cubic MnThN3 [Pm-3m]; DFT (PBEsol); E_f: -0.89 eV per atom
orthorhombic Rb2LaF5 [Pnma]; PBE0; theoretical smallest direct band-gap energy Eg,dir: 9.32 eV; D_calc: 4.25 g/cm3; energy above the convex hull of competing phases: -6 meV/atom
orthorhombic Li2Mn3Ga2Te8 [F222]; r2SCAN meta-GGA; E_f: -0.54 eV per atom
orthorhombic TeS2 [Ama2], light: 520, lifetime: 1, gap: HSE06, bands: semilocal, shift: -0.32; a photovoltaic cell's simulation (drift-diffusion from r2SCAN+rVV10 and HSE06, with an input set by hand) (remark: with an input set by hand); ηPV (520 nm laser illumination): 48.6 %; Voc (520 nm laser): 1.44 V; short-circuit responsivity under a 520 nm laser: 394 mA/W; fill factor under 520 nm laser illumination: 86 %
tetragonal NiPd6Hg5 [P4/mmm]; r2SCAN meta-GGA; theoretical E_gap: 0.00 eV
orthorhombic YFe2GaC [Cmcm]; r2SCAN meta-GGA; mean atomic volume: 14.3 Å^3/atom
orthorhombic CrAu7Bi [Amm2]; r2SCAN meta-GGA; theoretical E_gap: 0.00 eV
ScRe2C2 [P-3m1], (0001) surface; r2SCAN meta-GGA; specific surface energy: 3.22 J m-2
monoclinic Y2MoN4 [P21]; r2SCAN meta-GGA; net magnetization: 0.00 μB/atom
monoclinic Sc3AsO6 [P21/c]; r2SCAN+rVV10; mean atomic volume: 14.2 Å^3/atom
VAsO4 [P21/c]; r2SCAN+U; mean atomic volume: 12.4 Å^3/atom
YSc2Ge [Pnma], no spin; r2SCAN meta-GGA; E_f: -0.55 eV per atom
Pt2Au2ZrO5 [P-3m1]; r2SCAN meta-GGA; D_calc: 11.12 g/cm3; energy above the convex hull of competing phases: 182 meV/atom; cohesive energy: 5.05 eV per atom; D(EF): 0.13 per eV per atom
MgBeH4 [Pnma]; HSEsol; net magnetization: 0.00 μB/atom
Ni2CrO5 [I41/amd]; HSE06 hybrid DFT; theoretical E_gap: 1.46 eV
Cs2U2O7 [C2/m]; r2SCAN+U; incompressibility: 54 GPa
monoclinic PtOF2 [P21/c]; r2SCAN+rVV10; theoretical smallest direct band-gap energy Eg,dir: 1.09 eV
orthorhombic Sr2Sc2O5 [Pnma]; r2SCAN meta-GGA; D_calc: 4.76 g/cm3; cohesive energy: 6.17 eV per atom
cubic Th2W2O7 [Fd-3m]; r2SCAN+U; energy gain ΔE of the lowest spin order identified, collinear or noncollinear, vs. the candidate's own order: 0.0 meV per magnetic atom; energy gain of noncollinear order at fixed geometry: 0.0 meV per magnetic atom; energy gain of noncollinear order over the lowest collinear state: 0.0 meV per magnetic atom; energy lowering from the most stable planar or collinear to a non-coplanar spin structure: 0.0 meV per magnetic atom; energy gain of the most stable spin configuration, collinear or otherwise, over ferromagnetic alignment: 43 meV per magnetic atom; magnetisation μ₀M with spins free to rotate: 0.00 T
monoclinic Au6AlSi [C2/c]; r2SCAN meta-GGA; D_calc: 14.15 g/cm3; energy above the convex hull of competing phases: 36 meV/atom; cohesive energy: 3.70 eV per atom; D(EF): 0.27 per eV per atom
triclinic Cu3ZnFe8O16 [P1]; r2SCAN+U; mean atomic volume: 10.6 Å^3/atom
tetragonal YGeO3 [P41212]; r2SCAN meta-GGA; D_calc: 5.10 g/cm3; energy above the convex hull of competing phases: 68 meV/atom; cohesive energy: 6.08 eV per atom
triclinic Fe2N [P-1]; r2SCAN meta-GGA; theoretical E_gap: 0.00 eV
tetragonal Ag2CdGeO4 [I-4]; r2SCAN meta-GGA; D_calc: 6.41 g/cm3; energy above the convex hull of competing phases: 54 meV/atom; cohesive energy: 3.79 eV per atom